Simulation summary

We ran SevenNet-l3i5 (machine-learned potential) on a (100)-oriented surface of CaCdF4 (calcium cadmium fluoride) (C2/m, no. 12) (6.2-Å-thick slab) and found that its surface energy is 0.38 J m-2.
When neutral interstitial phosphorus (P(i)) in magnesium phosphide (P-3m1, no. 164) (30 atoms/cell) is calculated with DFT-LDA (remark: doubtful), the theoretical largest gap near EF is 0.859 eV. As measured, undoped Mg3P2 (Ia-3) has a band gap of 1.6 eV (approximate value).
We ran DFT (PBEsol) on a neutral Th vacancy (18-fold site) in Th2Ni17 (P63/mmc) (38-atom cell, Th-rich) and found that its E_form is 6.38 eV.
We ran DFT (PBE) on the (100) surface of Ti2CSi (P21/m) (9.3 Å film) and found that its DOS near EF (about ±0.2 eV) is 0.774 states/eV per atom.
We ran DFT (r2SCAN) on Ru substituting for Ir (next to 3 Ga and 6 Th) in ThIrGa (P31m) (1 in 9) and found that its substitution energy E_sub is 1.01 eV.
When HfZrTi2O8 (P1) is calculated with DFT (PBEsol), the energy relative to the composition-weighted average of ZrTiO4 and HfTiO4 in their Pc forms is 0.088 meV/atom.
We ran vdW-DF2 on a neutral Zn-on-S antisite (site 4 of 6) in CdZn3S3Se (Cm) (32-atom cell, from the pure elements) (remark: doubtful: it includes the strain energy of another functional's geometry) and found that its E_form is 4.14 eV.
When the (001) surface of rock-salt PbTe (Fm-3m) (19.7 Å film) is calculated with DFT-LDA (remark: doubtful: it includes the strain energy of another functional's geometry), the surface energy is 0.28 J m-2.